DFT (r2SCAN) predicts that the (1 1 1) Heusler Co2MnGa surface (outermost layer Mn, subsurface Co) has a work function φ of 3.83 eV.

DFT (r2SCAN) predicts that the (1 0 0) ordered CoGa0.75Al0.25 surface [P4/mmm] (outermost layer half a plane of Co, subsurface Ga3Al) has a work function φ of 4.38 eV.